DFT results

Crystal, Space group, System, Theory, Remark, Magnetic moment [μB/atom], observed
Mn₂BaPAs, I4mm, "(100) facet, film 7.6 angstroms in thickness", optB88-vdW, -, 0.84, -
Ti6CuTe2, -, "(10-10) film, about 12 Å thick (on the ordered crystal's own axes), with Zr for the outermost Ti", r2SCAN, -, 0.27, -
NiCoRu₂, P6̄m2, -, OFR2, -, 0.22, -
Co₄Rh₃, R3̄m, "(112̄0) facet, film 6.5 angstroms in thickness", PBEsol, -, 1.29, -
Zn₆MnMg, Amm2, "(010) facet, film 12.4 angstroms in thickness", PBEsol, -, 0.32, -
Au₃Mn, P6₃/mmc, "(0001) facet, film 11.7 angstroms in thickness", rev-vdW-DF2, not the ground state, 1.12, -
FeCd₄OSe₄, I4̄, -, PBEsol, -, 0.40, -
Lu5ScIrO12, P1, -, r²SCAN+D3(BJ), -, 0.16, -
Pt₆MnTi₅, Immm, "(001) facet, film 11.8 angstroms in thickness", r²SCAN+rVV10, doubtful, 0.56, -
NiPd₂, I4/mmm, "(100) facet, film 4.1 angstroms in thickness", PBEsol, -, 0.58, -
barium cobaltite, Cmcm, -, HSEsol, -, 0.60, -
AlFe₅V₄, P4/mmm, "(110) facet, film 8.0 angstroms in thickness", PBEsol, -, 0.00, -
ReW₂Mo₂S₉Te, Cm, -, r2SCAN, -, 0.06, -
FeNi6, R-3, -, r2SCAN, -, 1.04, -
FeCo5Pt4, Amm2, -, PBEsol, -, 1.30, -
CdI2-type vanadium(II) bromide, -, "2D sheet, layer number N = 1", HSE06+D3, not the ground state, 1.00, -
L12 Co₃V, -, "(311) facet, film 4.2 angstroms in thickness", r2SCAN, doubtful: this method may have relaxed the cell to another structure than the given one, 0.64, -
FeCoPt6Ni6, Cm, -, PBEsol, -, 0.73, -
TiNaCs₂Cl₆, -, "film with its surfaces parallel to the (110) planes, approximately 11 Å thick, with I on the outermost Cl sites", HSE06, -, 0.10, -
alpha″-Fe₈N, -, -, r²SCAN+SOC, -, 2.28, saturation moment per atom = 2.09 μB (α'')
Sn₄Fe, P4/mcc, "(101) facet, film 4.2 angstroms in thickness", r2SCAN, -, 0.40, -
IrLa₃, -, "film with its surfaces parallel to the (100) planes, approximately 11 Å thick, with Ce on the outermost La sites", PBEsol, -, 0.11, -
Co₄Ir, I4/m, -, PBEsol+SOC, -, 1.33, -
NiPt₂CoFe₄, P4mm, "(110) facet, film 3.8 angstroms in thickness", PBEsol, -, 1.90, -